1. NaPS2Sc2 (space group R-3m): HSE calculated lowest direct bandgap 2.22 eV
2. CsGaTe2 (space group C2/c): r²SCAN+rVV10 calculated lowest direct bandgap 1.82 eV